| crystal | space group | method | result |
|---|---|---|---|
| PbHf2ZrO7 | P2_1/m, monoclinic | DFT (r2SCAN) | mean distance from Hf to its 6 nearest neighbours 2.087 Å |
| Ca3Hf2SnN6 | C2/m, monoclinic | DFT (r2SCAN) | mean distance from Hf to its 6 nearest neighbours 2.230 Å; mean distance from Sn to its 6 nearest neighbours 2.279 Å |
| Hf2TaTe6 | C2/m, monoclinic | r²SCAN+D3(BJ) | mean distance from Hf to its 6 nearest neighbours 2.867 Å |
| HfTi3C4 | Cmce, orthorhombic | DFT (r2SCAN) | mean distance from Hf to its 6 nearest neighbours 2.280 Å |